trigonal C2 Si1 W1 (P3m1) by PBEsol => mean density of states in a window of roughly ±0.2 eV centred on E_F 0.394 states/eV per atom
rhombohedral Co1 Cu1 Si4 (R3̄m), +3% biaxial strain in the (0001) plane by PBEsol => mean density of states in a window of roughly ±0.2 eV centred on E_F 0.288 states/eV per atom, E_strain 18.68 meV atom⁻¹, average in-plane normal stress (+ tensile, − compressive) 7.327 GPa
orthorhombic Si4 Ta1 Ti3 (Pmmm) by LDA (VWN) => mean density of states in a window of roughly ±0.2 eV centred on E_F 0.620 states/eV per atom
hexagonal Mo1 Sb1 (P6̄m2) by LDA => mean density of states in a window of roughly ±0.2 eV centred on E_F 0.484 states/eV per atom, mean Fermi velocity ⟨v_F⟩ 5.212 10⁵ m/s
CuPt-type GaAs₀.₅Sb₀.₅, -2% uniaxial strain along [1-100] by LDA => mean density of states in a window of roughly ±0.2 eV centred on E_F 0.021 states/eV per atom, E_strain 3.038 meV atom⁻¹, σ (uniaxial, tension positive) -1.950 GPa
cubic Cr3 Ge1 (Pm3̄n), +2% biaxial strain in the (001) plane by PBEsol => mean density of states in a window of roughly ±0.2 eV centred on E_F 0.816 states/eV per atom
ZrNiSi2 (P4/mmm) by WC => mean density of states in a window of roughly ±0.2 eV centred on E_F 0.476 states/eV per atom
hcp In by rev-vdW-DF2 => mean density of states in a window of roughly ±0.2 eV centred on E_F 0.469 states/eV per atom, mean Fermi velocity ⟨v_F⟩ 12.80 10⁵ m/s